First-principles data

| formula | system | theory | mean length of the C-Si bonds to the surface [Å] | mean Bader charge of a molecule's largest adsorbed fragment [e] | change in the cell's dipole moment from the uninhibited surface (positive if its positive end points outward) [e Å] |
|---|---|---|---|---|---|
| CoSi₂(111) (bare, Si-Co-Si termination) | full inhibitor layer of (dimethylamino)trimethylsilane (bound by SiMe3(NMe2) → SiC5H14N* + H*), grafting density 2.7 molecules/nm², 1.10 nm² simulation cell | r2SCAN+rVV10 | 1.98 | -0.54 | 0.87 |